Computed values

GGA-PBEsol gives a (001)-oriented InCdBr3 surface (space group Pnma) (15.1 Å film) a surface energy of 0.1 J/m^2.

r2SCAN+SOC gives a (110)-oriented D03 Ta3W surface (4.6 Å film) a surface energy of 2.8 J/m^2.

GGA-PBEsol gives a (010)-oriented CaMg5Se6 surface (space group C2/m) (11.7 Å film) a surface energy of 0.9 J/m^2.

r2SCAN+SOC predicts that a (0001)-oriented Mg4Pt3 surface (space group R-3m) (14.1 Å film) has a surface energy of 1.0 J/m^2.

GGA-PBEsol predicts that a (100)-oriented ScZrIn surface (space group I4mm) (4.9 Å film) has a surface energy of 1.6 J/m^2.

GGA-PBEsol gives the (11-20) surface of Ru2CoNi (space group R-3m) (5.2 Å film) a surface energy of 3.0 J/m^2.

GGA-PBEsol predicts that a (010)-oriented In2ZrF6 surface (space group C2/m) (3.9 Å film) has a surface energy of 0.2 J/m^2.

SevenNet-l3i5+D3(BJ) (machine-learned potential) predicts that a (11-20)-oriented Sr2CN2F2 surface (space group P-3m1) (8.0 Å film) has a surface energy of 0.7 J/m^2.

r²SCAN predicts that a (11-20)-oriented FeCo3Ni4 surface (space group R3m) (4.9 Å film) has a surface energy of 2.5 J/m^2.

HSE gives the (001) surface of PtCu (space group I41/amd) (9.5 Å film) (remark: doubtful: it includes the strain energy of another functional's geometry) a surface energy of 1.9 J/m^2.

r²SCAN predicts that a (010)-oriented Ta3W2Mo2 surface (space group P-1) (11.9 Å film) (remark: doubtful: a label or description may not fit the structure that was computed) has a surface energy of 3.5 J/m^2.

r²SCAN predicts that a (110)-oriented SrRh2SiGe surface (space group P4/nmm) (4.2 Å film) has a surface energy of 1.1 J/m^2.

HSE gives a (001)-oriented Sc6Ru5Co surface (space group Immm) (20.0 Å film) (remark: doubtful: it includes the strain energy of another functional's geometry) a surface energy of 2.1 J/m^2.

HSE predicts that a (010)-oriented Ca3Pd2Sn3 surface (space group C2/m) (11.5 Å film) (remark: doubtful: it includes the strain energy of another functional's geometry) has a surface energy of 1.1 J/m^2.

r²SCAN gives the (100) surface of Ga3Al2As2Sb3 (space group I-4m2) (8.4 Å film) (remark: doubtful: the cells may differ in a second way, such as a distortion that only some of them made, so their differences needn't come from the stated change) a surface energy of 0.6 J/m^2.

r2SCAN+rVV10 gives a (010)-oriented FePd3Cu surface (space group Cmcm) (8.9 Å film) (remark: doubtful: it includes the strain energy of another functional's geometry) a surface energy of 1.9 J/m^2.

HSE gives a (010)-oriented Sc3NO3 surface (space group P2_1/m) (6.3 Å film) a surface energy of 1.9 J/m^2.

HSE12s predicts that a (010)-oriented Sc6Te3SeS2 surface (space group C2/m) (5.8 Å film) (remark: doubtful: it includes the strain energy of another functional's geometry) has a surface energy of 0.9 J/m^2.

HSE predicts that a (11-20)-oriented CdInPSe surface (space group R3m) (10.5 Å film) has a surface energy of 0.5 J/m^2.

GGA-PBEsol gives the (11-20) surface of Ca4MgTe5 (space group R-3m) (8.8 Å film) a surface energy of 0.6 J/m^2.

r2SCAN+D4 predicts that a (010)-oriented ordered CdS0.2Te0.8 surface (space group Cm) (6.8 Å film) (remark: doubtful: it includes the strain energy of another functional's geometry) has a surface energy of 0.4 J/m^2.

TM gives a (110)-oriented NbMoCr2C2 surface (space group P4mm) (4.3 Å film) (remark: doubtful: it includes the strain energy of another functional's geometry) a surface energy of 2.4 J/m^2.

r²SCAN predicts that the (111) surface of L12 TiAl3 (space group Pm-3m) (9.1 Å film) has a surface energy of 1.1 J/m^2.

EAM (force field) predicts that a (110)-oriented Ag9Cu surface (space group Pmmm) (6.9 Å film) has a surface energy of 0.9 J/m^2.